According to r2SCAN+rVV10, a C atom (in C10H14IrO4; bonded to H and 2 C; one of 2 alike) of the adsorbed product of the step O-H* + Ir(acac)3 → O-Ir(acac)2* + Hacac on hydroxylated monoclinic HfO2(-111), with 2.3 terminal OH and 2.3 bridging OH per nm² (coverage 0.76 per nm²) (remark: the product may have lower forms) has a C–H bond length of 1.08 angstrom, a length of the C–C bond of 1.40 angstrom and a perpendicular height above the outermost heavy atom of the adsorbate-free substrate of 2.1 angstrom.
According to r2SCAN+rVV10, a C atom (in C2H5OSb; bonded to 3 H and C) of the adsorbed product of the step O-H* + O-Sb(OEt)2* → (O)2Sb(OEt)* + EtOH (earlier: Sb(OEt)3 binds at O-H and loses OEt as EtOH) on SiO₂ (amorphous, 4.1 surface OH per nm²) (adsorbed at an areal density of 0.69/nm²) (remark: one small patch, and a learned potential made the glass; the surface is metastable, as it has a lower form; the product may have lower forms) has a C–H bond length of 1.09 angstrom, a length of the C–C bond of 1.51 angstrom and a perpendicular height above the outermost heavy atom of the adsorbate-free substrate of 2.8 angstrom.